An O atom (of a hydroxyl; neighbours Zn at 2.09 Å (which has 4 O), In at 2.28 Å (6 O), In at 2.52 Å (6 O); H at 0.977 Å; 0.98 Å from the defect) at interstitial H (charge +1; as a hydroxyl; nearest metals Zn at 2.4 Å, Zn at 2.6 Å, In at 2.7 Å, Ga at 3.0 Å and In at 3.0 Å) in amorphous phase of InGaZnO₄ (270 K/ps quench) was studied in DFT-r2SCAN (remark: not checked against measurements; a learned potential made the glass; includes a lasting rearrangement of the glass; without the cell's charged background, about 0.2 eV higher per unit of positive charge; with the core hole its sign may differ), where its initial-state O 1s core-level shift (CLS) from the mean O binding energy in the defect-free film equals 0.36 eV and its ΔE_B(O 1s, initial state) with respect to the same site in the defect-free cell equals 0.58 eV.